Calculated properties

[RPBE//rev-vdW-DF2] the reaction SiClI* → SiCl* + I* on Si-terminated C49-TiSi2(021) (axes a < c < b) (remark: not checked against measurements): reaction energy (each species adsorbed separately) = -0.70 eV
[r2SCAN+rVV10//rev-vdW-DF2] dissociation of SiI3N(C(CH3)(NCH(CH3)2))(CH(CH3)2)* into iPr-amd* and SiI3* on Ni-terminated δ-Ni2Si(100) (b < a < c setting), iPr-amd: N,N'-diisopropylacetamidinate (remark: not checked against measurements; a lower, chelated state may have been missed): reaction energy (each species adsorbed separately) = -2.12 eV
[rev-vdW-DF2//r2SCAN+rVV10] a-SiO2 with an OH site density of 4.1 sites/nm², reaction O-H* + HfCpCl3 → O-Hf(C5H5)Cl2* + HCl (HfCpCl3 = trichloro(cyclopentadienyl)hafnium) at a full inhibitor layer of acetic acid (bound by AcOH + OH* → C2H3O2* + H2O; 3.4 per nm²), A = 1.45 nm² per cell (remark: not checked against measurements; one patch of a glass that a learned potential made; the slab has a lower form): reaction energy (from the separated reactants to the adsorbed products) = 0.79 eV
[r2SCAN+rVV10//rev-vdW-DF2] CH3CH2CH2(ads) → CH3CH2CH(ads) + H(ads) on NiSi(010) (Ni/Si termination, b < a < c) (remark: not checked against measurements): reaction energy (each species adsorbed separately) = -0.17 eV
[r2SCAN+rVV10] clean (0001) facet of Ru, reaction [C3H7O]* + Ru(EtCp)2 → EtCp* + [C3H7O]Ru(EtCp) (Ru(EtCp)2 = bis(ethylcyclopentadienyl)ruthenium) at a full inhibitor layer of isopropanol (bound by iPrOH → C3H7O* + ½ H2; 3.8 per nm²), A = 1.57 nm² per cell (remark: not checked against measurements; the separated products may be too high): reaction energy (from the separated reactants to the separated products) = 1.88 eV
[optB88-vdW//r2SCAN+rVV10] β-Si3N4(0001) with a mixed termination of Si-H at 6.0 nm⁻² and NH at 6.0 nm⁻², reaction Si-H* + HfCl4 → Si-HfCl3* + HCl, A = 1.50 nm² per cell (remark: not checked against measurements): reaction energy (from the separated reactants to the adsorbed products) = 1.37 eV, reaction energy (from the separated reactants to the separated products) = 1.57 eV, desorption energy of the gaseous product = 0.21 eV
[r2SCAN+rVV10//rev-vdW-DF2] conversion of adsorbed CHCHCCHC and adsorbed oxygen into adsorbed CCHCCHC and adsorbed OH on Rh(111) (remark: not checked against measurements; the slab's lower magnetic state isn't used): reaction energy (each species adsorbed separately) = 0.55 eV
[optB88-vdW//rev-vdW-DF2] reaction of adsorbed MoCl5 with adsorbed B to give adsorbed MoCl4 and adsorbed BCl on Mo(110) pre-covered with 23.2 B atoms per nm², in-plane cell area 1.12 nm² (remark: this method puts whole depositions too far uphill; an adsorbed state may be short-lived): reaction energy (each species adsorbed separately) = -2.82 eV
[r2SCAN+rVV10//rev-vdW-DF2] elementary step CH3C(CH)O* → CH3CCH* + O* at the Al/Co-terminated (110) surface of CoAl (remark: not checked against measurements; the slab's lower magnetic state isn't used): reaction energy (each species adsorbed separately) = -1.38 eV
[r2SCAN on r2SCAN+rVV10 geometries] hydrogenated a-SiCN containing 21 atom % H (Si46N32C26H28 supercell), reaction Si-N + HF → Si-F + H-N of one molecule with one Si-N bond, a single 1.73 Å bond taken as typical, Si under attack has 2 Si–N and 2 Si–C bonds, leaving N bridges 3 Si with angles of 121° and 122° to the attacked bond (remark: the same calculation in r2SCAN+rVV10 missed its lab check on reaction energies; the glass is a bond-switching model; this glass's gap and easiest reactions may be those of defects; the attacked bond doesn't fully break): reaction energy (from the free gas and the empty glass, negative if favourable) = 0.92 eV
[rev-vdW-DF2//r2SCAN+rVV10] a-HfO2 with an OH site density of 6.7 sites/nm², reaction O-H* + Hf(OtBu)4 → O-Hf(OtBu)3* + tBuOH (Hf(OtBu)4 = tetrakis(tert-butoxo)hafnium) at a full inhibitor layer of butanethiol (bound by BuSH + OH* → C4H9S* + H2O; 3.3 per nm²), less one molecule per cell,, A = 1.19 nm² per cell (remark: not checked against measurements; one patch of a glass that a learned potential made): reaction energy (from the separated reactants to the adsorbed products) = -0.63 eV
[RPBE//rev-vdW-DF2] the reaction Ti(CH3CH(CH3)O)2(NH)* → Ti(CH3CH(CH3)O)2* + NH* on N/Ti-terminated TiN(100) (remark: this method puts whole depositions too far uphill): reaction energy (each species adsorbed separately) = 1.61 eV
[rev-vdW-DF2//r2SCAN+rVV10] otherwise clean Si(001)-2×1 at ε∥ = +1.5%, reaction GeH3* → GeH2* + H* (decomposition of an adsorbed fragment; the group's H moves to a surface Si atom that is three or more bonds from its site, and its Ge atom bonds to a surface Si atom that is two bonds from its site) at the two atoms of one dimer (Si-GeH3 and Si-H), A = 2.44 nm² per surface cell (remark: not checked against measurements): reaction energy = -0.91 eV
[rev-vdW-DF2] reaction SiCl2CH3* → SiClCH3* + Cl* on Si-terminated ZrSi2(021) (axes c < a < b) (remark: not checked against measurements): reaction energy (each species adsorbed separately) = -0.56 eV
[rev-vdW-DF2] dissociation of adsorbed CH3C(CH)OH into CH3C(CH)O* and H* on Al-terminated RuAl(100) (remark: not checked against measurements): reaction energy (each species adsorbed separately) = -0.93 eV
[rev-vdW-DF2] H2* + F* → HF* + H* on W(110) (remark: not checked against measurements): reaction energy (each species adsorbed separately) = 0.59 eV